Task: estimate the PBEsol+D3(BJ) result for antifluorite magnesium methanide (-2% [111] uniaxial strain).
Answer: mean atomic volume 12.7 Å3/atom